Simulation summary

MoN3Ti2 (space group P-3m1), under 5 GPa / GGA-PBEsol / density of states within about 0.2 eV of the Fermi level 0.492 states/eV per atom
niobium nitride (space group P-62m) / LDA / density of states within about 0.2 eV of the Fermi level 0.147 states/eV per atom
NiSn4 (space group Ccce) / GGA-PBE / density of states within about 0.2 eV of the Fermi level 0.375 states/eV per atom
Co3Fe4Rh (space group P4/mmm) / optB88-vdW / density of states within about 0.2 eV of the Fermi level 0.849 states/eV per atom / spin polarisation near the Fermi level -65.15 % / largest spin moment on one atom 2.842 μB
CaIn2 (space group P6_3/mmc), biaxially strained by +2.4% in the (0001) plane, cell otherwise fixed / GGA-PBEsol / density of states within about 0.2 eV of the Fermi level 0.193 states/eV per atom / energy relative to the unstrained cell 9.940 meV/atom / mean in-plane stress, positive in tension 2.781 GPa
AlBNSb (space group P3m1) / r²SCAN+rVV10 (remark: doubtful) / density of states within about 0.2 eV of the Fermi level 0.191 states/eV per atom
cubic perovskite BaMoO3 (space group Pm-3m), biaxially strained by +2% in the (110) plane, cell otherwise fixed / AM05 (remark: doubtful: the k-mesh, or the interpolation on it, may be too coarse) / density of states within about 0.2 eV of the Fermi level 0.395 states/eV per atom
Ir2Pd2GeSi (space group P3m1) / WC / density of states within about 0.2 eV of the Fermi level 0.538 states/eV per atom
B2 RuAl (space group Pm-3m), at 12 GPa / LAK / density of states within about 0.2 eV of the Fermi level 0.728 states/eV per atom / mean Fermi velocity 6.003 10⁵ m/s
C2CaIn2 (space group P2/m), using the CaGa2C2 cell parameters / WC / density of states within about 0.2 eV of the Fermi level 0.312 states/eV per atom
AuGeLu (space group P6_3mc) / optB88-vdW (remark: doubtful) / density of states within about 0.2 eV of the Fermi level 0.151 states/eV per atom
tetranickel nitride (space group P-43m) / r²SCAN / density of states within about 0.2 eV of the Fermi level 0.852 states/eV per atom
ZrTiN2 (space group R-3m) / GGA-PBEsol / density of states within about 0.2 eV of the Fermi level 0.394 states/eV per atom / mean Fermi velocity 6.803 10⁵ m/s
Co2FeNi (space group P-6m2) / LDA / density of states within about 0.2 eV of the Fermi level 1.341 states/eV per atom / mean Fermi velocity 2.246 10⁵ m/s / spin polarisation near the Fermi level -36.46 % / largest spin moment on one atom 2.008 μB
Co4TaW (space group F-43m) / GGA-PBE / density of states within about 0.2 eV of the Fermi level 1.610 states/eV per atom / spin polarisation near the Fermi level -8.27 % / largest spin moment on one atom 0.145 μB
GeRu2Si (space group P4/mmm) / GGA-PBE / density of states within about 0.2 eV of the Fermi level 0.166 states/eV per atom / mean Fermi velocity 8.305 10⁵ m/s